Calculated properties

PET-OMAD-S (machine-learned potential) predicts that Ir<sub>2</sub>GeSb (Pmc2<sub>1</sub>, no. 26) has an enthalpy of formation of -0.24 eV/atom.

GGA-PBEsol predicts that SnGe4C (I-4m2) (at 1 GPa) has a volume per atom of 20.2 Å3/atom.